DFT results

When the (11-20) surface of RbScHgBr6 [P312] (10.6 Å film) is calculated with DFT-PBEsol, the surface energy per unit area is 0.12 J m-2.
When the monoclinic Cd<sub>6</sub>SSe<sub>4</sub>Te (100) surface [C2] (d<sub>slab</sub> = 19.4 Å) is calculated with Stillinger-Weber (force field), the surface energy per unit area is 0.76 J m-2.
When the (010) surface of MgZnTe2 [Pna21] (8.9 Å film) is calculated with r²SCAN+D3(BJ)+SOC (remark: doubtful: it includes the strain energy of another functional's geometry), the surface energy per unit area is 0.40 J m-2.
We ran DFT (LDA) on the rhombohedral KBiTe<sub>2</sub> (10-10) surface [R-3m] (d<sub>slab</sub> = 3.9 Å) (remark: doubtful: it includes the strain energy of another functional's geometry) and found that its surface energy per unit area is 0.46 J m-2.
When the (11-20) surface of Mo2CrRuN4 [P3m1] (4.2 Å film) is calculated with DFT-PBEsol, the surface energy per unit area is 2.41 J m-2.
When the hexagonal Ti<sub>2</sub>PtNiAl<sub>2</sub> (11-20) surface [P-6m2] (d<sub>slab</sub> = 8.7 Å) is calculated with MACE-MPA-0 (machine-learned potential), the surface energy per unit area is 1.83 J m-2.
When the (001) surface of Mn3Si [Pmmn] (4.2 Å film) is calculated with DFT-PBEsol (remark: doubtful: the cells may differ in a second way, such as a distortion that only some of them made, so their differences needn't come from the stated change), the surface energy per unit area is 2.34 J m-2.
We ran DFT-HSE06 on the orthorhombic MgCd<sub>2</sub>Hg<sub>2</sub>S<sub>5</sub> (100) surface [Imm2] (d<sub>slab</sub> = 8.2 Å) and found that its surface energy per unit area is 0.35 J m-2.
When the tetragonal YZn<sub>2</sub>Ga<sub>2</sub> (100) surface [P4/nmm] (d<sub>slab</sub> = 4.1 Å) is calculated with DFT-HSE06 (remark: doubtful: it includes the strain energy of another functional's geometry), the surface energy per unit area is 1.10 J m-2.
We ran SevenNet-l3i5 (machine-learned potential) on the rhombohedral CsIBr<sub>2</sub> (10-10) surface [R-3m] (d<sub>slab</sub> = 14.8 Å) and found that its surface energy per unit area is 0.04 J m-2.
We ran DFT-r2SCAN on the tetragonal Ir<sub>2</sub>CoNi (100) surface [I-4m2] (d<sub>slab</sub> = 3.6 Å) (remark: doubtful: the reference from which the result counts may be unsound) and found that its surface energy per unit area is 2.42 J m-2.
When the orthorhombic MnCo<sub>5</sub>Ga<sub>6</sub> (001) surface [Immm] (d<sub>slab</sub> = 12.0 Å) is calculated with MACE-MPA-0 (machine-learned potential), the surface energy per unit area is 1.43 J m-2.
When the (100) surface of Mg2HfO4 [C2/m] (21.1 Å film) is calculated with DFT-r2SCAN, the surface energy per unit area is 0.82 J m-2.
We ran r²SCAN+D3(BJ)-ATM on the (100) surface of Ti2NbCN2 [I4mm] (4.6 Å film) and found that its surface energy per unit area is 3.44 J m-2.
When the tetragonal Zr<sub>4</sub>Ru (101) surface [I4/m] (d<sub>slab</sub> = 12.1 Å) is calculated with HSEsol (remark: doubtful: it includes the strain energy of another functional's geometry), the surface energy per unit area is 2.15 J m-2.
When the tetragonal Nb<sub>2</sub>VAu<sub>2</sub> (001) surface [I4/mmm] (d<sub>slab</sub> = 7.6 Å) is calculated with r²SCAN+SOC, the surface energy per unit area is 1.65 J m-2.
When the orthorhombic KZrF<sub>5</sub> (001) surface [Immm] (d<sub>slab</sub> = 9.1 Å) is calculated with DFT-r2SCAN, the surface energy per unit area is 0.17 J m-2.
When the tetragonal La<sub>2</sub>Ni<sub>2</sub>Ga (100) surface [P4/mbm] (d<sub>slab</sub> = 7.2 Å) is calculated with PET-OMat-S (machine-learned potential), the surface energy per unit area is 0.94 J m-2.
We ran DFT (LDA) on the (100) surface of BaZnO2 [Pna21] (12.6 Å film) (remark: doubtful: it includes the strain energy of another functional's geometry) and found that its surface energy per unit area is 0.65 J m-2.
When the (11-20) surface of AgCu4Al3 [P3m1] (6.8 Å film) is calculated with vdW-DF2 (remark: doubtful: it includes the strain energy of another functional's geometry), the surface energy per unit area is 0.79 J m-2.
We ran EAM (force field) on the tetragonal W<sub>5</sub>Mo<sub>4</sub> (100) surface [I4/mmm] (d<sub>slab</sub> = 14.1 Å) and found that its surface energy per unit area is 2.88 J m-2.
When the tetragonal W<sub>2</sub>IrRh (100) surface [I4/mmm] (d<sub>slab</sub> = 5.8 Å) is calculated with BLYP (remark: doubtful: it includes the strain energy of another functional's geometry), the surface energy per unit area is 2.68 J m-2.
When the cubic Mg<sub>3</sub>Gd (110) surface [Fm-3m] (d<sub>slab</sub> = 5.1 Å) is calculated with optB86b-vdW+U+SOC (remark: not the ground state; doubtful: it includes the strain energy of another functional's geometry), the surface energy per unit area is 0.91 J m-2.
When the (101) surface of Ni2AuSn [I4/mmm] (13.2 Å film) is calculated with DFT-HSE06 (remark: doubtful: it includes the strain energy of another functional's geometry), the surface energy per unit area is 1.16 J m-2.
When the (11-20) surface of Na2Nb2Se3S [P3m1] (7.0 Å film) is calculated with DFT-HSE06 (remark: doubtful: it includes the strain energy of another functional's geometry), the surface energy per unit area is 1.09 J m-2.
When the orthorhombic ordered CdS<sub>0.2</sub>Te<sub>0.8</sub> (100) surface [Imm2] (d<sub>slab</sub> = 9.0 Å) is calculated with mBEEF (remark: doubtful: it includes the strain energy of another functional's geometry), the surface energy per unit area is 0.22 J m-2.
We ran r²SCAN+SOC on the (100) surface of Ba2Sr6Ca [C2/m] (6.2 Å film) (remark: doubtful: it includes the strain energy of another functional's geometry) and found that its surface energy per unit area is 0.43 J m-2.
When the orthorhombic VRh<sub>2</sub>Pt (100) surface [Ama2] (d<sub>slab</sub> = 8.6 Å) is calculated with DFT-r2SCAN, the surface energy per unit area is 2.31 J m-2.
When the hexagonal NbCrGaC (11-20) surface [P6<sub>3</sub>mc] (d<sub>slab</sub> = 7.5 Å) is calculated with DFT-PBEsol, the surface energy per unit area is 2.65 J m-2.
We ran DFT-PBEsol on the tetragonal ordered W<sub>0.5</sub>Mo<sub>0.5</sub> (100) surface [P4/nmm] (d<sub>slab</sub> = 11.1 Å) and found that its surface energy per unit area is 3.35 J m-2.
When the hexagonal La<sub>2</sub>AuZnSi<sub>2</sub> (11-20) surface [P-6m2] (d<sub>slab</sub> = 4.3 Å) is calculated with DFT-PBEsol, the surface energy per unit area is 1.31 J m-2.
We ran DFT (LDA) on the orthorhombic NaLiTe (010) surface [Pnma] (d<sub>slab</sub> = 6.8 Å) and found that its surface energy per unit area is 0.50 J m-2.